melilite-type Be2Y2SiO7: theory against experiment

Lattice constant c: calculated: DFT-r2SCAN 4.753 Å; DFT-HSE06 4.75 Å | lab: 4.755 Å (X-ray diffraction)